DFT results

1. TaSbO5 in No. 107: CHGNet 0.3.0 (machine-learned potential) G_Hill 45.89 GPa, Hill-averaged Young's modulus 121.5 GPa, elastic stiffness coefficient c11 237.5 GPa, elastic stiffness coefficient c12 136.5 GPa, elastic stiffness coefficient c13 74.44 GPa, elastic stiffness coefficient c33 111.4 GPa
2. MnZnS2 in No. 8, +1.5% biaxial strain parallel to (010): DFT (PBEsol) maximum local spin moment 4.018 Bohr magnetons, energy difference ΔE with respect to the unstrained lattice 2.982 meV per atom, mean in-plane stress (negative in compression) 1.724 GPa
3. Ni3Cu2Al5 in No. 123: PET-OMat-S (machine-learned potential) cell volume per atom 12 Å3/atom
4. Rb5AuSe3 in No. 189, fixed Rb5AgSe3 cell: DFT (PBE) mean nearest-neighbour distance 3.087 Å, mean distance between the gold site and the 3 closest atoms 2.644 Å
5. Mg4HfTiSe8 in No. 17: r2SCAN meta-GGA cell volume per atom 24 Å3/atom
6. BaSrHf2O6 in P4/mmm: DFT (PBE) computed band-gap energy 3.7 eV
7. Hf2ZrN2 in No. 166, +1.2% biaxial strain parallel to (10-10): DFT (PBEsol) electronic density of states near the Fermi level (within about 0.2 eV) 0.391 states/eV per atom
8. TaMoB4 in No. 187: PET-OMat-S (machine-learned potential) G_Hill 202.9 GPa, Hill-averaged Young's modulus 492.6 GPa, elastic stiffness coefficient c11 532.3 GPa, elastic stiffness coefficient c12 112.5 GPa, elastic stiffness coefficient c13 189.0 GPa, elastic stiffness coefficient c33 540.5 GPa
9. CaTaO3 in No. 221: DFT-LDA electronic density of states near the Fermi level (within about 0.2 eV) 0.222 states/eV per atom
10. LiSr2InSb2 in No. 31, shear strain of +2.25% between the [010] and [001] directions: DFT (PBEsol) electronic density of states near the Fermi level (within about 0.4 eV) 0.301 states/eV per atom
11. LiMg2Pt in No. 225: revPBE (remark: without LO-TO splitting) highest-frequency Γ mode without LO–TO splitting 352 cm-1
12. NaLaHf2O6 in No. 123: DFT (PBE) (remark: doubtful) electron effective mass 1.29 m0
13. Ge2Bi2Te5 in No. 8: SevenNet-0 (machine-learned potential) (remark: without LO-TO splitting) highest-frequency Γ mode without LO–TO splitting 139 cm-1
14. cementite (Fe3C) in No. 62: rSCAN (remark: doubtful: it includes the strain energy of another functional's geometry) formation energy 0.1 eV atom⁻¹; vs experimental value: formation enthalpy = 25.1 kJ/mol, or 0.065 eV/atom (298 K)
15. quartz-type AlAsO4, [0001] axis strained uniaxially by +1.6%: HSE06@PBE computed band-gap energy 5.7 eV
16. CdZnTe2 in P3m1: PBE+D3 G_Hill 16.29 GPa, Hill-averaged Young's modulus 43.40 GPa, elastic stiffness coefficient c11 65.15 GPa, elastic stiffness coefficient c12 33.63 GPa, elastic stiffness coefficient c13 26.89 GPa
17. CoCuNi in No. 156: DFT (PBEsol) electronic density of states near the Fermi level (within about 0.2 eV) 1.057 states/eV per atom, mean carrier speed at the Fermi energy 3.023 10⁵ m/s, spin polarization near EF -67.12 %, maximum local spin moment 1.583 Bohr magnetons
18. GeSi3 in No. 42, ε = -1.5% along [001], all other strain components zero: Tersoff (force field) lowest zone-center optical phonon frequency (negative if imaginary) 205.9 cm-1
19. Ga2Al3Sb5 in No. 44, -0.75% biaxial strain parallel to (100): DFT (PBEsol) computed minimum direct band gap 0.799 eV
20. LaYGa2O6 in No. 123: DFT (PBEsol) cell volume per atom 11 Å3/atom
21. WS2, atomically thin sheet: DFT-LDA E_vac − E_VBM 5.8 eV
22. chalcopyrite-type ZnGeP2: r²SCAN+rVV10 direction-averaged hole mass mh (harmonic mean) 0.208 m0; vs experimental value: hole mass = 0.5 m_e (chalcopyrite)
23. CrN in No. 139, +1.2% biaxial strain parallel to (001): DFT (PBE) maximum local spin moment 2.415 Bohr magnetons, energy difference ΔE with respect to the unstrained lattice 4.773 meV per atom, mean in-plane stress (negative in compression) 7.368 GPa; vs experimental value: unstrained CrN (phase not stated): ordered moment = 2.4 μB (for Cr, 77 K)
24. SnS2 in No. 227, +0.75% biaxial strain parallel to (001): DFT (PBE) energy difference ΔE with respect to the unstrained lattice 0.480 meV per atom, mean in-plane stress (negative in compression) 0.457 GPa